DFT results

Crystal, System, Theory, Remark, ⁷¹Ga quadrupole coupling C_Q (eQV_zz/h) [MHz]
amorphous phase of InGaZnO₄ (3 K/ps quench), "Ga atom (bonded to 4 O; 3.93 Å from the defect) at interstitial H (charge -1; as a hydroxyl; nearest metals Zn at 2.3 Å, Ga at 2.3 Å, In at 2.5 Å, Ga at 2.8 Å and In at 2.8 Å)", LAK on r2SCAN geometries, "such values missed their lab check; a learned potential made the glass; it may ionize in a larger cell; metals trap two of the electrons, and in HSE06 such forms are almost never as stable as charge +1", -12.1